Calculated properties

When the gas-phase ligand exchange Rh(hfac)(CO)2 + Al(CH3)3 → Rh(CH3)(CO)2 + Al(hfac)(CH3)2 (hfac: hexafluoroacetylacetonate) is calculated with transition-state theory with Eckart tunneling on PW6B95-D3(BJ)//ωB97X-D3(BJ) (remark: not checked against measurements; one step's saddle wasn't found in DFT; overstated, as the saddle lies below the reactants), the log10 k at 100 °C (high-pressure limit, k in cm³ molecule⁻¹ s⁻¹) is -14.4, the log10 k at 200 °C (high-pressure limit, k in cm³ molecule⁻¹ s⁻¹) is -14.6, the log10 k at 300 °C (high-pressure limit, k in cm³ molecule⁻¹ s⁻¹) is -14.7 and the log10 k at 400 °C (high-pressure limit, k in cm³ molecule⁻¹ s⁻¹) is -14.7.
When the aqueous cleavage of the Si-N bond of Si(OH)3-NH2 (a cluster model of silicon nitride) by H3PO4 (4 further explicit waters, etchant at 1 mol/L, associative path) is calculated with PBE0-D3(BJ)/SMD//B3LYP-D4 (remark: this method missed its lab check; ωB97M-V's Si-N barriers are far below those from measured etch rates), the Gibbs energy of activation at 25 °C taken as the largest increase from the reactants or any preceding minimum is 23.6 kJ mol⁻¹ and the log10 of the per-bond transition state theory rate in s⁻¹ at 25 °C in 1 M etchant is 8.7.
We ran transition-state theory on optB88-vdW//r2SCAN+rVV10 on the reaction Ru(tmm)(CO)3 → Ru(tmm)(CO)2* + CO* (Ru(tmm)(CO)3 = tricarbonyl(trimethylenemethane)ruthenium) at a full inhibitor layer of aniline (bound by aniline → aniline*; 1.8 per nm²), less one molecule per cell, on bare Pt(111) (1.67 nm² cell, gas at 10 Pa) (remark: not checked against measurements; the product can fall back, so it assumes a further step that takes 1 s; with estimated vibrations) and found that its log10 of net reaction events per site per second at 150 °C, disregarding competing reactions is 2.1, its log10 of net reaction events per site per second at 250 °C, disregarding competing reactions is 2.0 and its log10 of net reaction events per site per second at 350 °C, disregarding competing reactions is 1.9.
We ran harmonic transition-state theory on optB88-vdW//rev-vdW-DF2 on the reaction TiBr4* + Si* → TiBr3* + SiBr* on Si-terminated C54-TiSi2(111) (remark: the same calculation in rev-vdW-DF2 missed its lab check on barriers; the surface itself rearranges; the barrier may be too low, as DFT didn't follow the whole path) and found that its log10 of the forward reaction rate per site in s⁻¹ at unit coverages and 200 °C is 8.2, its log10 of the forward reaction rate per site in s⁻¹ at unit coverages and 300 °C is 8.9 and its log10 of the forward reaction rate per site in s⁻¹ at unit coverages and 400 °C is 9.5.
When an N atom (bonded to 2 H and N) of intact adsorbed N2H4 on bare Si(100), with buckled dimers (p(2×2)) (coverage 0.85 per nm²) is calculated with r2SCAN on r2SCAN+rVV10 geometries (remark: at best metastable, as a reacted form is lower), the ground-state Bader charge of N is -0.77 e.
We ran LAK on r2SCAN geometries on an O atom (bonded to 1 Ga and 3 Zn; 3.54 Å from the defect) at an O vacancy holding one H (charge -1; as H on metal; the missing O was bonded to 1 Ga and 2 Zn; nearest metals Zn at 1.8 Å, Zn at 2.1 Å, Zn at 2.7 Å, Zn at 2.7 Å and Ga at 2.9 Å) in amorphous Ga-Zn oxide (Ga:Zn = 1:5) (remark: such values missed their lab check; a learned potential made the glass; metals trap two of the electrons, and in HSE06 such forms are almost never as stable as charge +1) and found that its ¹⁷O quadrupolar coupling constant C_Q is -2.96 MHz.
We ran PBEsol ΔSCF on r2SCAN+rVV10 geometries on an F atom (in F5Mo; bonded to Mo) of the adsorbed product of the step MoF6 → MoF5* + F* on bare W(110) (coverage 0.88 per nm²) (remark: its lab check passed, but had no case like this; the product may have lower forms) and found that its Fermi-referenced F 1s XPS binding energy calibrated to a single measured peak is 682.83 eV.
When the gas-phase reaction BH2(NEtMe) → BH(NEtMe) + H is calculated with ωB97M-V//PBE0-D3(BJ) (remark: not checked against measurements), the BDE at 298 K is 449.8 kJ mol⁻¹, the Gibbs free energy change of the reaction at 298 K and 1 bar is 414 kJ mol⁻¹, the Gibbs free energy change of the reaction at 500 K and 1 bar is 389 kJ mol⁻¹ and the Gibbs free energy change of the reaction at 700 K and 1 bar is 363 kJ mol⁻¹.